Calculated properties

According to r2SCAN meta-GGA, orthorhombic Ag2SrGeS4 in #23 has a bulk elastic modulus of 48 GPa. According to HISS, orthorhombic VAl3Fe6Si2 in #65 (uniaxial strain ε = +1.6% along [001]) has an average volume per atom of 10.7 Å³ per atom. According to BLYP, RbLiSnCl6 in P312 (at 2 GPa) has an average high-frequency dielectric constant of 2.827, a n_avg (long-wavelength limit, mean over directions) of 1.681 and a linear birefringence (e-ray index minus o-ray index) of -0.072. At the GGA-PBEsol level, monoclinic Sn2Be2P3As in #5 (remark: doubtful) shows a low-frequency dielectric constant of 13.8. At the rVV10 level, SnFBr in C2/m (at 6 GPa) (remark: without LO-TO splitting) shows a top zone-centre optical mode of 271 cm^-1. According to r2SCAN meta-GGA, hexagonal ZnPt3 in #187 has a calculated energy gap of 0.00 eV. According to WC, orthorhombic Pt2YLa in #38 has an electronic DOS in a window of about ±0.2 eV centered on the Fermi energy of 0.673 states/eV per atom and an average vF of 4.792 10⁵ m/s. According to PET-MAD-S 1.6+D3(BJ) (machine-learned potential), tetragonal SnGa2ZnN4 in #121 has a ΔHf of -0.43 eV/atom. At the GGA-PBEsol level, tetragonal Ga2Ti2La in #139 shows an orientation-averaged ρλ product of 12.62 10⁻¹⁶ Ω m², a basal-plane ρλ of 14.64 10⁻¹⁶ Ω m² and a ρλ along the c-axis of 9.887 10⁻¹⁶ Ω m². According to GGA-PBEsol, NaYBi2O6 in R3 (on the lattice of NaScBi2O6) (remark: doubtful) has an average high-frequency dielectric constant of 6.869 and a n_avg (long-wavelength limit, mean over directions) of 2.621. At the HSE06+D3 level, trigonal Ga2TeS in #164 (+4.5% [1-100]/[0001] shear strain) shows a frequency of the lowest Γ-point optical mode (negative values denote imaginary frequencies) of 14.70 cm^-1. At the HSE06+D3(BJ) level, monoclinic PNO2F6 in #12 (remark: without LO-TO splitting) shows a top zone-centre optical mode of 2519 cm^-1. According to r2SCAN meta-GGA, orthorhombic Ti2HfGeO8 in #71 (remark: without LO-TO splitting) has a top zone-centre optical mode of 832 cm^-1. At the GGA-PBEsol level, rhombohedral AlIn4As4Sb in #160 shows an average volume per atom of 28.4 Å³ per atom. At the rVV10 level, monoclinic TiSnO3 in #11 (biaxial ε∥ = -2.4%, (010) plane) shows a frequency of the lowest Γ-point optical mode (negative values denote imaginary frequencies) of 46.18 cm^-1. According to r2SCAN meta-GGA, cubic EuLa3Po4 in #221 (remark: doubtful) has an alloy formation enthalpy from the Fm-3m parent compounds EuPo and LaPo of 13.73 meV per atom. According to PET-OMAD-S (machine-learned potential), tetragonal Ru2CaBGe2 in #123 has a bulk elastic modulus of 140 GPa. At the DFT-LDA level, monoclinic AgYSe2 in #10 shows a ΔHf of -1.22 eV/atom. At the GGA-PBEsol level, orthorhombic NbTaCN in #31 (remark: without LO-TO splitting) shows a top zone-centre optical mode of 736 cm^-1. According to HSE06 hybrid DFT, orthorhombic InPO4 (indium orthophosphate) in #65 has a ΔHf of -1.59 eV/atom. At the DFT-LDA level, CuAu-ordered copper thiogallate shows a frequency of the lowest Γ-point optical mode (negative values denote imaginary frequencies) of 88.61 cm^-1. According to GGA-PBEsol, NbRuNiAl in I-4m2 has an electronic DOS in a window of about ±0.2 eV centered on the Fermi energy of 0.671 states/eV per atom and an average vF of 2.322 10⁵ m/s. At the PET-OMAD-S (machine-learned potential) level, Ti3Te in Pm-3m shows a relative energy E_rel (reference: Pm-3n structure) of 109.9 meV per atom. According to GGA-PBEsol, Ti2CuZn in I4/mmm has a ΔHf of -0.13 eV/atom. According to PET-MAD-S 1.6 (machine-learned potential), monoclinic CdBa2C3N6 in #12 (remark: doubtful: the cell and its end members may not have kept one structure) has an alloy formation enthalpy from the R-3m parent compounds CdCN2 and BaCN2 of 29.80 meV per atom. According to r2SCAN meta-GGA, monoclinic ScIn2Cu3O6 in #12 (lattice fixed to that of Cu3In2AlO6) has a calculated direct band gap of 1.644 eV. According to r2SCAN+D3(BJ), trigonal MoWSe3Te in #156 has a frequency of the lowest Γ-point optical mode (negative values denote imaginary frequencies) of 23.62 cm^-1. At the MEAM (force field) level, Si7C in Pmm2 (-2.4% uniaxial strain along [100]) shows an average volume per atom of 17.4 Å³ per atom. According to DFT-LDA, CoCuIn3 in P3m1 (+3% biaxial strain in the (11-20) plane) has a calculated energy gap of 0.00 eV. At the r2SCAN+rVV10 level, monoclinic BiAg5Ba2Se5S in #8 shows an average volume per atom of 25.3 Å³ per atom. According to DFT-LDA, tetragonal InPdCa2 in #123 has a ΔHf of -0.59 eV/atom. According to HSE06 hybrid DFT, Ni2GeS4 in I-42m (remark: doubtful: a missing or small moment may come from starting with too little spin, or none) has a calculated energy gap of 0.00 eV.